Calculated properties

formula & space group & system & method & remark & isotropic hyperfine parameter a(⁶⁹Ga) [MHz] & ⁶⁹Ga anisotropic hyperfine parameter b (A∥ = a + 2b) [MHz] \\
\hline
wurtzite GaN & P63mc & Mn on Ga's site next to P on N's site, charge +2, spin 1, about C3v symmetry, nucleus: Ga with 4 N at 1.92 to 2.04 Å, 3.25 Å from the atom with the most spin, mean of 6 alike & DD-PBE0 on HSE06 geometries & the isotropic part lacks core polarization & 24.0 & 1.14 \\
monoclinic Ga$_2$O$_3$ & - & S on the O site, charge +3, spin 1/2, on the O site with 3 Ga at a mean 1.91 Å, about C1 symmetry, nucleus: Ga with 5 O at 1.88 to 2.03 Å, 2.92 Å from the atom with the most spin & HSE06 & this charge is never the stable one; the isotropic part lacks core polarization & -19.6 & 1.08 \\
ZB GaAs & - & pair made of an As antisite on the Ga site and a Ga antisite on the As site, charge -1, spin 1/2, about C3v symmetry, nucleus: Ga with 3 Ga at 2.39 Å and 1 As at 2.49 Å, part of the defect, 4.03 Å from the atom with the most spin & DD-PBE0 on HSE06 geometries & this charge is never the stable one; the isotropic part lacks core polarization & -15.2 & 9.49 \\